Computed values

r2SCAN meta-GGA run on Sc2TiB6 (No. 191) finished: interband ε2 (3 eV) = 12, interband ε2 (5 eV) = 7.7
r2SCAN meta-GGA run on MgCo2Ge (No. 225) finished: colour CIELAB (L*) = 79, colour CIELAB (a*) = -3, colour CIELAB (b*) = 8, colour CIELAB (C*) = 9
r2SCAN+rVV10 run on CaPb2Sn3Te6 (C2/m) finished: electrons per atom (filled shells, Pb 6s) = 1.9, band centre from the valence band top (filled shells, Pb 6s) = -7.89 eV, electrons per atom (filled shells, Pb 6p) = 1.8, electrons per atom (filled shells, Sn 5s) = 1.9, band centre from the valence band top (filled shells, Sn 5s) = -5.98 eV, electrons per atom (filled shells, Sn 5p) = 1.9
r2SCAN+U run on TlUBr4 (No. 15) finished: field gradient Vzz (Tl) = 6.48 ×10²¹ V/m², field gradient's asymmetry (Tl) = 0.10